Computed values

[PBEsol+DMFT] AgCuTl2Cl6(100) (I4/mmm, #139), 6.9 Å thick layer: largest lasting moment of a d shell in the paramagnet = 0.021 μB, largest instantaneous moment of a d shell = 0.363 μB
[PBEsol+DMFT] WVS3Se (P3m1, #156), substitutional I impurity at the S site (site 1 of 6), 1 in every 18 substituted: largest lasting moment of a d shell in the paramagnet = 0.542 μB, largest instantaneous moment of a d shell = 1.863 μB